At the hybrid DFT (HSE06) level, the W–Sc complex (W_Hf–Sc_Hf) in monoclinic hafnium oxide (charge -1, spin 1, about C1 symmetry, nucleus: O with 1 W at 1.99 Å, 1 Hf at 2.03 Å and 1 Sc at 2.17 Å, 1.99 Å from the atom with the most spin) shows an isotropic ¹⁷O hyperfine constant A_iso of 0.01 MHz, a ¹⁷O dipolar hyperfine coupling T (A∥ = a_iso + 2T) of -2.72 MHz, a ¹⁷O quadrupolar coupling constant CQ of -2.49 MHz, an EFG asymmetry parameter η of 0.59, a local spin population from Voronoi analysis of 0.062 electrons and a p contribution to the site's PAW-sphere spin magnetisation of 0.016 electrons.
At the r2SCAN on HSE06 geometries level, the Y–C complex (Y_Al–C_Al) in corundum (alumina) (charge 0, spin 1/2, about C1 symmetry, nucleus: O with 4 Al at 1.85 to 1.98 Å, 2.5 Å from the atom with the most spin) (remark: in a test radical the isotropic part was over 25% off the all-electron value) shows an isotropic ¹⁷O hyperfine constant A_iso of -13.2 MHz and a ¹⁷O dipolar hyperfine coupling T (A∥ = a_iso + 2T) of -4.25 MHz.
At the hybrid DFT (HSE06) level, an Y-for-Zr substitution in HZO (HfZrO4) (Pc) (polar orthorhombic phase, Hf and Zr in alternate (001) planes, charge +1, spin 1, about C1 symmetry, nucleus: O with 2 Hf at 2.06 to 2.34 Å, 1 Zr at 2.18 Å and 1 O at 2.34 Å, 2.93 Å from the atom with the most spin) (remark: a lower, rearranged state exists) shows an isotropic ¹⁷O hyperfine constant A_iso of -22.0 MHz, a ¹⁷O dipolar hyperfine coupling T (A∥ = a_iso + 2T) of -25.5 MHz, a ¹⁷O quadrupolar coupling constant CQ of -5.06 MHz, an EFG asymmetry parameter η of 0.36, a local spin population from Voronoi analysis of 0.330 electrons and an atomic s spin population ρs (PAW sphere) of 0.008 electrons.